First-principles data

Compound	Symmetry	Functional	Result
TaW₃N	P4/nmm	r2SCAN meta-GGA	magnetic moment 0.0 μB/atom
BeHfSe3	Cmc21	rev-vdW-DF2	atomic volume 23 Å3/atom
Li₃Lu(BO₃)₂	P3̄	GW (G₀W₀@r²SCAN)	calculated band gap Eg 7.8 eV
ordered PtIn₁.₅Al₀.₅	I4̄2d	DFT (PBEsol)	atomic volume 21 Å3/atom
thorium oxycarbonate (ThO(CO₃))	Amm2	HSE06 hybrid DFT	calculated lowest direct bandgap 6.53 eV
Sr₃GaN₃	P6₃/m	HSE06 hybrid DFT	magnetic moment 0.0 μB/atom
Ac3Ir	R-3m	r2SCAN meta-GGA	atomic volume 41 Å3/atom
Li₂YInO₄	I4̄m2	r2SCAN meta-GGA	E_form -2.5 eV per atom